Calculated properties

r2SCAN run on CrB-type VB (Cmcm) finished: electronic density of states near the Fermi level (within about 0.2 eV) = 0.288 states/eV per atom, ⟨vF⟩ = 4.147 10⁵ m/s
rigid-ion Morse (force field) run on Gd2Sn2O7 (C2/m, no. 12) finished: lowest zone-centre optic mode frequency (negative when imaginary) = 69.73 cm-1
r2SCAN run on Ru4Si3Ge (R3), +2.4% uniaxial strain along [1-100] finished: calculated energy band gap = 0.15 eV
r2SCAN run on TiFe2Ga5 (I4/mmm) finished: enthalpy of formation = -0.22 eV per atom
LDA run on VCrFe (P4/nmm, no. 129) finished: electronic density of states near the Fermi level (within about 0.2 eV) = 0.817 states/eV per atom, spin polarization near the Fermi level = -0.27 %, maximum local spin moment = 1.405 μB
LDA run on Ca3SO6 (R-3, no. 148), same cell size and shape as Ca3SeO6 finished: calculated Eg (direct) = 3.691 eV
SG4 run on Pt2ZrS3Te3 (P3m1) finished: electronic density of states near the Fermi level (within about 0.2 eV) = 0.447 states/eV per atom
PBEsol run on Ta3Mn7FeAl (P3m1, no. 156) finished: magnetic moment = 0.11 Bohr magnetons per atom
HSE06 run on Ge6SSe3Te2 (P3m1), +3% biaxial strain in the (0001) plane, other dimensions held (remark: doubtful: the result may have an error that comes from the set-up or the analysis) finished: distance from germanium to the furthest atom in its first coordination sphere = 3.202 angstrom
PET-MAD-S 1.6 (machine-learned potential) run on Li2Ge2S3 (C2/m) (remark: without LO-TO splitting) finished: ω_max(Γ) = 443 cm-1
PBEsol run on PtCoCu6 (P4/mmm, no. 123), (001) plane strained biaxially by +0.8% finished: (001) out-of-plane strain = -1.255 %
GW (G0W0 from HSE06) run on Ag2CdGeTe3S (Cm, no. 8), ordering with Cm symmetry, 67% of pairs unlike finished: calculated energy band gap = 0.67 eV
HSEsol run on CdHg4Se3STe (C222_1, no. 20) finished: volume per atom = 28.6 Å^3/atom
r2SCAN run on Cr4Ga (I4/m, no. 87) finished: volume per atom = 11.8 Å^3/atom
PBEsol run on Ta3HfO8 (I4/mmm, no. 139) finished: enthalpy of formation = -2.66 eV per atom
PBEsol run on FeHf2Si2 (Immm, no. 71) (remark: without LO-TO splitting) finished: ω_max(Γ) = 451 cm-1